Simulation summary

r2SCAN meta-GGA gives Cu4InGa [C2/m] an abs. cross section per particle volume (small sphere in water, 400–700 nm) of 16 μm²/μm³ and an abs. cross section per particle volume (small sphere in water, 700–1350 nm) of 4.2 μm²/μm³.